{"compound": "Si₄O₅N₂/Si(001)", "system": "Si dangling bond (backed by three Si, a model of the Pb1 centre) with added O (charge +1; 0.5 Å into the Si from the interface; nearest its centre are O at 0.8 Å, Si at 0.8 Å and Si at 2.4 Å) in a stack", "method": "PBEsol on HSE06 geometries", "remark": "atoms' shifts narrowly missed their lab check; one small model of the interface", "initial-state Si 2p binding energy shift due to the defect, for a single atom 0.8 Å from the defect centre [eV]": 1.43, "initial-state Si 2p binding energy shift due to the defect, for a single atom 2.4 Å from the defect centre [eV]": 0.75, "defect-induced chemical shift of the silicon 2p binding energy (initial state, one atom, lower-valued of 2 environments at 2.7 Å from the defect centre) [eV]": 0.23, "defect-induced Si 2p core-level binding energy shift (initial-state approximation, single atom at 2.7 Å from the defect centre, higher-valued of 2 groups there) [eV]": 0.29, "initial-state N 1s binding energy shift due to the defect, for a single atom 3.1 Å from the defect centre [eV]": 0.18, "initial-state Si 2p binding energy shift due to the defect, for a single atom 3.1 Å from the defect centre [eV]": 0.53}
{"compound": "SiO₂/GaN system (polar GaN orientations)", "system": "O vacancy (charge 0; 4.1 Å into the amorphous SiO2 from the interface at the N face (000-1) of GaN; nearest its centre are Si at 1.2 Å, Si at 1.5 Å and O at 2.1 Å) in a stack", "method": "PBEsol on HSE06 geometries", "remark": "atoms' shifts narrowly missed their lab check; one small model of the interface", "mean initial-state Si 2p core-electron binding energy shift (ΔCEBE) induced by the defect on 3 atoms lying 3.6 Å from its centre [eV]": -0.01, "initial-state O 1s binding energy shift due to the defect, for a single atom 3.7 Å from the defect centre [eV]": 0.01}